Computed values

1. amorphous Si36N22C28H54 (SiCN:H, [H] = 39 at.%), reaction Si-N + H2 → Si-H + H-N of one molecule with one Si-N bond, at one 1.75 Å bond picked for a low transition state, with the attacked Si bonded to 2 N and 2 C, and the leaving N to 1 H and 2 Si at angles of 108° and 115° to the bond, in the product: r²SCAN+rVV10 (remark: the glass is a bond-switching model; the attacked bond doesn't fully break) Bader charge on the attacked Si atom 2.85 e, net atomic charge of the leaving N from Bader analysis -1.72 e, atoms-in-molecules (AIM) net charge of the molecule's attacking hydrogen -0.69 e, Bader effective charge of the H atom that undergoes transfer 0.43 e